Simulation summary

formula, space group, method, heat of formation [eV per atom]
InSc2Y2N5, No. 139, PET-MAD-S 1.6 (machine-learned potential), -1.63